DFT results

Within optB88-vdW//rev-vdW-DF2, adsorbed MoH on Mo(111) (remark: the same calculation in rev-vdW-DF2 missed its lab check) is found to have an E_f relative to Mo(s) and H2(g) of -0.41 eV. a Si dangling bond (backed by two Si and one O) with added H near the interface of La-doped HfO2/SiO2 on Si(001) (0.4 Å deep in Si, interface 4, bottom Si(001)/SiO2 interface) was studied in hybrid DFT (HSE06) (remark: one site in one model; a lower structure may be missing; this method missed its lab check), where its binding energy E_b (> 0 if bound) with respect to the H interstitial 6.5 Å deep in Si, for E_F at the Si VBM equals 1.96 eV, its E_b (relative to H_i at 6.5 Å depth in Si, E_F = E_V + E_g/2 of Si, positive if bound) equals 2.78 eV and its binding energy relative to interstitial H at a depth of 6.5 Å in the Si (positive if bound) with the Fermi level at the Si conduction band minimum equals 2.62 eV. Within HSE06-D3(BJ)//r2SCAN+rVV10, the etch step (*O)3Si(CH3) + HF(g) + NH3(g) → (*O)3SiF + CH4(g) + NH3(g) (HF replacing CH3, with NH3 as the proton's relay) on a-SiO2 with 4.1 Si-CH3 groups/nm² (four-coordinate Si site, Si-O = 1.62/1.64/1.67 Å and Si-C = 1.85 Å in the initial state, 1.85 Å bond dissociates, 1.45 nm² periodic cell) (remark: may include the release of crowding strain; one patch of a glass that a learned potential made; one site of one small amorphous model) is found to have a calculated gap between the highest occupied and lowest unoccupied levels of the thin slab, surface states included, after the step and loss of any gaseous product of 7.05 eV, an E_HOMO of the reacted slab (E_vac = 0, any gas product removed) of -8.23 eV and an E_LUMO of the reacted slab (E_vac = 0, any gas product removed) of -1.18 eV. Within HISS, an O vacancy with added H and F near the a-HfO2/a-InGaZn4O7 interface (d_int = 0.6 Å (in a-InGaZn4O7, from interface #1)) (remark: one site in one model; one charge is only metastable; the same calculation in HSE06 missed its lab check) is found to have a +2/+1 trap level above the valence band edge of amorphous InGaZn4O7 of 6.29 eV. Al in Fm-3m (under uniaxial compression along [110], all other stress components relaxed) was studied in DFT (r2SCAN) (remark: past the peak, where the crystal may have given way; past the first instability in r2SCAN), where its length of the most stretched Al–Al bond at 25.5% compressive strain equals 3.850 angstrom. the gas-phase dissociative electron attachment e⁻ + CH2Br2 → CH2Br + Br⁻ was studied in ωB97M-V//ωB97X-D3(BJ) (remark: not checked against measurements), where its 0 K thermochemical threshold energy equals -0.54 eV. the gas-phase reaction SnH3(OEt) → SnH4 + MeCHO was studied in ωB97M(2)//PBE0-D3(BJ) (remark: not checked against measurements), where its reaction enthalpy ΔH_r at T = 298 K equals 75.6 kJ mol⁻¹. SiH3(NMe2) adsorbed on bare monoclinic HfO2(001) (coverage 0.95 per nm², reacted: split into SiC2H8N (on Hf and O) and H (on Hf), 1 Si-H bond opened) was studied in rev-vdW-DF2//r2SCAN+rVV10 (remark: not checked against measurements; the surface is metastable, as it has a lower form; other products may be lower), where its reactive chemisorption energy, gas-phase reference (negative = exothermic) equals -2.50 eV.